Computed values

r²SCAN run on YIrSn3 (I4mm) finished: yttrium 4d occupation number per atom = 2.0, centroid of the occupied Y 4d PDOS (EF = 0) = -2.55 eV, iridium 5d occupation number per atom = 8.2, centroid of the occupied Ir 5d PDOS (EF = 0) = -3.24 eV, tin 5s occupation number per atom = 1.4, centroid of the occupied Sn 5s PDOS (EF = 0) = -7.87 eV
r²SCAN run on Co4Sb3As (Pmm2, no. 25) finished: magnetic moment per atom = 0.0 μB/atom
r²SCAN+rVV10 run on Rb2CePaTe4 (P2/m) finished: Ce 5d PDOS at EF (states/eV/Ce atom) = 0.26, Ce 4f PDOS at EF (states/eV/Ce atom) = 0.55, Pa 6d PDOS at EF (states/eV/Pa atom) = 0.54, Pa 5f PDOS at EF (states/eV/Pa atom) = 0.69, Te 5s PDOS at EF (states/eV/Te atom) = 0.002, Te 5p PDOS at EF (states/eV/Te atom) = 0.028
r²SCAN run on MoRh6Pt2 (C2/m) finished: mean Bader charge on molybdenum atoms = 1.15 e, mean Bader charge on rhodium atoms = -0.03 e, mean Bader charge on platinum atoms = -0.47 e
r²SCAN run on Ba4GdSbO8 (Cmmm, no. 65) finished: hole effective density of states (Nv) at 300 K = 1.6e+20 cm⁻³, E(VB) − E(VB−1) in the spin channel of the valence-band maximum = 0.39 eV, energy separation between the spin-up and spin-down valence-band maxima = 0.30 eV
r²SCAN+rVV10 run on In2GaSnSe6 (C2/c, no. 15) finished: DOS at EF = 0.17 per eV per atom
r²SCAN run on Y6CrO12 (R-3) finished: calculated Eg = 0.9 eV
r²SCAN run on MoFeRuZn (F-43m, no. 216) finished: wavelength of the dip in R(λ) = 650 nm, minimum reflectance of the dip = 57 %
r²SCAN run on MgNi2Sn2 (Pmmn) finished: electric field gradient Vzz at Mg = 1.09 ×10²¹ V/m², ηQ(Mg) = 0.84, magnitude of the Mg quadrupole coupling constant = 5.25 MHz, Mg NQR frequency ν_NQR (highest line) = 1.43 MHz
r²SCAN+U run on CuHg(SeO3)2 (P21/c, no. 14) finished: Se–O nearest-neighbor distance = 1.70 angstrom, Cu–O nearest-neighbor distance = 1.93 angstrom, Hg–O nearest-neighbor distance = 2.22 angstrom
r²SCAN+rVV10 run on C18H18Cl2N2O2 (P-1, no. 2) finished: elastic constant C11 = 13.7 GPa, elastic constant C12 = 12.0 GPa, elastic constant C13 = 11.3 GPa, elastic constant C22 = 22.2 GPa, elastic constant C23 = 4.1 GPa, elastic constant C33 = 20.8 GPa
HSE run on (NH4)2V(NH3)Cl5 (Pnma) finished: calculated minimum direct band gap = 2.99 eV
r²SCAN+U+rVV10 run on Tl2VCl5 (P4/mmm) finished: in-plane electron effective mass m*ab = 10 m0, electron mass parallel to the c-axis = 20 m0
r²SCAN run on Rb3CdNp2O9 (P-3m1, no. 164) finished: electron DOS mass mde = 36 m0, 300 K effective density of conduction-band states NC = 5.4e+21 cm⁻³, energy offset of the next same-spin conduction band = 0.01 eV, effective hole mass for density of states calculations = 29 m0, hole effective density of states (Nv) at 300 K = 3.9e+21 cm⁻³, E(VB) − E(VB−1) in the spin channel of the valence-band maximum = 0.30 eV
r²SCAN+rVV10 run on NiPdTe4 (P2/m, no. 10) finished: mean atomic volume = 24 A^3/atom
r²SCAN run on K3LiAs2O7 (C2221, no. 20) finished: potassium 3p occupation number per atom = 6.0, DOS-weighted average of E − E_VBM over occupied K 3p states = -11.02 eV, arsenic 4s occupation number per atom = 0.5, DOS-weighted average of E − E_VBM over occupied As 4s states = -7.64 eV, arsenic 4p occupation number per atom = 1.2, DOS-weighted average of E − E_VBM over occupied As 4p states = -3.91 eV
r²SCAN run on K4NaH5 (R-3m, no. 166) finished: energy separation ΔE to the next valence band = 0.01 eV
r²SCAN run on MgNb3S6 (P6322, no. 182) finished: plasma frequency ωp = 2.37 eV, vF,rms = 3.45 ×10⁵ m/s, ρλ = 30.7 ×10⁻¹⁶ Ω m², ωp,min = 1.37 eV, maximum plasma frequency = 2.74 eV, resistivity–mean free path product along the best axis = 23.4 ×10⁻¹⁶ Ω m²
r²SCAN run on Y3AuAl3 (C2/m, no. 12) finished: elastic constant C11 = 141 GPa, elastic constant C12 = 52.5 GPa, elastic constant C13 = 47.0 GPa, elastic constant C22 = 125 GPa, elastic constant C23 = 55.4 GPa, elastic constant C33 = 122 GPa
r²SCAN+SOC run on ZrTiCo2 (P4/mmm) finished: magnetocrystalline anisotropy K = -0.13 MJ/m³, magnetic anisotropy energy (MAE) = -0.024 meV per magnetic atom, spin contribution to the magnetization = 0.38 T
r²SCAN+U run on MgNi2O4 (I41/a, no. 88) finished: nickel site moment = 0.97 μB
r²SCAN shifted to the HSE06 gap run on NaV5S8 (Cm, no. 8) finished: n∞ = 3.34, electronic dielectric constant = 11.2, refractive index at 589 nm = 3.45, Δn(λ → ∞) = 0.254, refractive-index anisotropy at 589 nm = 0.761, direct optical absorption onset E_onset at 1 μm⁻¹ = 1.29 eV
r²SCAN run on WRuAl (Cmcm, no. 63), Ru-99 Mossbauer data finished: Ru isomer shift relative to Ru metal = -0.33 mm/s, electric quadrupole interaction parameter eQV_zz for ruthenium = 0.30 mm/s, electric field gradient Vzz at Ru = 3.86 ×10²¹ V/m², ηQ(Ru) = 0.55
r²SCAN+rVV10 run on RbKAu2Te2 (P-3m1, no. 164) finished: density of states at the Fermi energy including spin-orbit interaction = 0.02 per eV per atom
r²SCAN shifted to the HSE06 gap run on KCu2(SeO4)2(OH)2 (C2/m, no. 12) finished: refractive index for 589 nm light polarised parallel to the b-axis = 0.06, refractive index for 589 nm light polarised at an angle of 6° to the a-axis = 1.62, refractive index at 589 nm nearly normal to the ab plane = 2.16
r²SCAN run on Ru2TiGa (P4/mmm) finished: electric field gradient Vzz at Ru = -5.08 ×10²¹ V/m², ηQ(Ru) = 0.28, magnitude of the Ru quadrupole coupling constant = 56.5 MHz, Ru NQR frequency ν_NQR (highest line) = 16.7 MHz, electric field gradient Vzz at Ti = -1.02 ×10²¹ V/m², ηQ(Ti) = 0.00
r²SCAN+rVV10 run on Ag2Te2Se5 (Ima2, no. 46) finished: avg. Bader vol. (Ag) = 23.2 Å3, avg. Bader vol. (Te) = 26.7 Å3, avg. Bader vol. (Se) = 29.9 Å3
r²SCAN run on ScHfZr2 (R3m) finished: DOS at EF = 1.09 per eV per atom
r²SCAN run on Sr6MgAu (Amm2, no. 38) finished: formation energy from the elements = -0.2 eV per atom
r²SCAN run on CeCo2Ge2 (I4/mmm, no. 139) finished: germanium 4s occupation number per atom = 1.4, centroid of the occupied Ge 4s PDOS (EF = 0) = -9.08 eV, germanium 4p occupation number per atom = 3.0, centroid of the occupied Ge 4p PDOS (EF = 0) = -3.19 eV
r²SCAN+rVV10 run on C17H19MnO2 (P-1) finished: me* at 20° from b = 7.8 m0, effective electron mass at 15° to the [011] direction = 31 m0
r²SCAN run on YAgZnIn (F-43m, no. 216) finished: indium 5s occupation number per atom = 1.2, centroid of the occupied In 5s PDOS (EF = 0) = -6.53 eV, indium 5p occupation number per atom = 2.9, centroid of the occupied In 5p PDOS (EF = 0) = -3.07 eV